DFT results

1. tetragonal KCdAs in P4/nmm, tetragonal: r²SCAN cooling rate of a hot electron by polar phonons 0.375 eV/ps, time between a hot electron's emissions of polar phonons 30.2 fs, mass of a hot electron 0.134 mₑ, difference 1/ε∞ − 1/ε0 behind the cooling 0.0557